DFT results

cubic CeB$_6$ (Pm$\bar{3}$m) | DFT-PBE | maximum site-projected spin moment: 0.548 Bohr magnetons; vs experiment: ordered moment = 0.7 μB (CaB6 type, for Ce, 1.3 K)
monoclinic SnSi$_4$C$_2$Ge$_3$ (Cm), P dopant on a Ge site (PGe) (site 3 of 3), 1 of 9 replaced | DFT (LDA) (remark: doubtful: it includes the strain energy of another functional's geometry) | energy of substitution: -0.26 eV
monoclinic HfZrN$_2$ (C2/m) | DFT-PBE | V/N: 11.9 Å³/atom
ZrTaC2 (R-3m), neutral Zr-on-Ta antisite, 28-atom cell, from the pure elements | DFT-r2SCAN | E$_f$: -0.47 eV
ThGeTe (I4/mmm) | PET-MAD-S 1.6 (machine-learned potential) | heat of formation: -1.19 eV/atom
WMoN2 (P3m1), S substituting for N (site 3 of 4), 1 in 16 | DFT-PBEsol | a: 5.725 Å | c-axis lattice parameter: 5.730 Å | average distance from the dopant site to its 6 nearest neighbors: 2.351 Å | ΔV$_{atom}$/V$_{atom}$: 2.670 %
monoclinic BiSbTe$_3$ (P2$_1$/m), freestanding sheet, 1 layer thick | HSE06@PBE | E$_{vac}$ − E$_{CBM}$: 4.01 eV
rhombohedral NiTe (R$\bar{3}$m), freestanding sheet, 1 layer thick | PBE+D3(BJ) | heat of formation: -0.03 eV/atom
tetragonal WSi$_2$ (I4/mmm), Ta dopant on a W site (TaW), 1 of 9 replaced | MACE-MPA-0 (machine-learned potential) | energy of substitution: -0.15 eV
RuCoAl2 (Fm-3m) | DFT-PBEsol | a: 5.813 Å | ρ: 7.236 g/cm3 | average distance from each atom to its closest neighbor: 2.517 Å | smallest interatomic separation: 2.517 Å
monoclinic Pt$_8$Ge$_3$Si$_5$ (Pm) | r²SCAN+SOC | DOS within ~0.4 eV of E$_F$: 0.260 states/eV per atom
hexagonal IrPt$_3$Ag$_4$ (P$\bar{6}$m2) | DFT-PBE | V/N: 16.3 Å³/atom
rhombohedral TiMoC$_2$ (R$\bar{3}$m), neutral Ti-on-Mo antisite (TiMo), supercell of 28 atoms | DFT-r2SCAN | DOS within ~0.4 eV of E$_F$: 0.338 states/eV per atom
NaCl-type SrSe | DFT-PBEsol | static k value: 11.5; vs experiment: static permittivity = 8.5
trigonal TiSSe (P3m1), freestanding sheet, 2-layer stack | vdW-DF | DOS within ~0.2 eV of E$_F$: 0.220 states/eV per atom
orthorhombic GaAl$_4$P$_5$ (Imm2) | PET-OMAD-S+D3(BJ) (machine-learned potential) | Hill-averaged shear modulus G$_H$: 42.89 GPa | E$_{Hill}$: 110.5 GPa | Poisson's ratio (Hill): 0.288 | Vickers hardness predicted by an empirical model: 6.476 GPa | longitudinal acoustic velocity (polycrystalline average): 7.204 km/s | isotropic aggregate V$_S$: 3.930 km/s
monoclinic WMoTe$_4$ (Cm) | PBE+D3(BJ) | hole eff. mass (directional harmonic avg.): 1.451 m₀ | Hill-averaged shear modulus G$_H$: 36.41 GPa | E$_{Hill}$: 87.27 GPa | Poisson's ratio (Hill): 0.199
monoclinic LuZr (Cm), (010) surface, 6.6 Å thick | DFT-PBEsol | average distance from each atom to its closest neighbor: 3.061 Å | film thickness measured between the outermost atomic centers: 5.180 Å | smallest interatomic separation: 2.987 Å
monoclinic Ta$_3$NbO$_{10}$ (Pm) | DFT-PBEsol (remark: doubtful: it includes the strain energy of another functional's geometry) | heat of formation: -2.79 eV/atom
Fe2As (P4/nmm), (001) surface, 11.6 Å film | DFT-PBE | net magnetic moment μ: 1.08 μB per atom
hexagonal ZnSnN$_2$ (P$\bar{6}$m2) | PET-OMAD-S (machine-learned potential) | V/N: 12.8 Å³/atom
cadmoselite (CdSe), (10$\bar{1}$0) surface, 7.4 Å thick | DFT (LDA) | E$_{vac}$ − E$_{CBM}$: 4.58 eV; vs experiment: CdSe (hexagonal, P63mc): electron affinity = 4.95 eV
MnP-type PtSi, (010) surface, 3.6 Å thick | DFT-PBEsol | surface energy per unit area: 1.55 J m⁻²
tetragonal Mg$_2$SnSiN$_4$ (I$\bar{4}$), neutral Si vacancy (VSi), supercell of 40 atoms | DFT-PBEsol | total spin moment m$_s$ of the cell: 4.001 Bohr magnetons
NbP2 (C2/m), (100) surface, 11.6 Å film | PET-MAD-S 1.6 (machine-learned potential) | surface energy per unit area: 2.20 J m⁻²
zinc-blende GaAs, (110) surface, 12.2 Å thick | RPBE | surface energy per unit area: 0.46 J m⁻²; vs experiment: surface energy = 0.73 J/m² (single crystal, (110) face, indentation bend fracture)
GdCo4Ni (Cmmm) | MACE-MPA-0 (machine-learned potential) | isotropic aggregate V$_S$: 2.607 km/s | elastic-constant Debye temperature T$_D$: 361.6 K
half-Heusler ScNiSb (F-43m), neutral Sc vacancy, 24-atom cell, from the pure elements | DFT-r2SCAN | E$_f$: 4.02 eV
Sn2Sb2Se5 (Cm), (010) surface, 8.9 Å film | DFT-PBE | E$_{vac}$ − E$_{CBM}$: 4.46 eV
monoclinic Hf$_3$W$_3$C$_5$ (Cm), neutral C vacancy (VC) (site 2 of 3), 33-atom cell, chemical potentials of the pure elements | MACE-MPA-0 (machine-learned potential) | E$_f$: 1.23 eV
3R-CaSi$_2$ (R$\bar{3}$m), (10$\bar{1}$1) surface, 9.7 Å thick | DFT-PBEsol | surface energy per unit area: 1.04 J m⁻²
trigonal B$_2$NP (P3m1), (11$\bar{2}$0) surface, 8.6 Å thick | DFT-PBE | IP: 4.70 eV